Calculated properties

crystal, symmetry, case, method, remark, result
Li2Nb2Se3S, P3m1, -, LDA, doubtful, mean electronic dielectric constant ε∞ 13.03; directionally averaged long-wavelength refractive index 3.609
CrNi2Ag, P4/mmm, pressure: 10 GPa, HSE06, -, average volume per atom 11.7 A^3/atom
In3P2N, I-4m2, -, r²SCAN, -, average volume per atom 21.9 A^3/atom
Cd6Se2TeS3, P1, -, r²SCAN, without LO-TO splitting, top zone-centre optical mode 274 1/cm
Cu2ZnSiS2Te2, C2, -, r2SCAN+SOC, -, average volume per atom 21.9 A^3/atom
Mg3STe2, P-3m1, -, PET-OMAD-S (machine-learned potential), -, average volume per atom 22.8 A^3/atom
CaZnSn, C2/m, -, LDA, -, density of states N(E) averaged over approximately EF ± 0.2 eV 0.376 states/eV per atom
MgCd4S5, R3m, biaxially strained by -1.2% in the (11-20) plane, r²SCAN, -, strain energy 1.972 meV per atom; mean in-plane stress σ∥ (positive = tensile) -1.057 GPa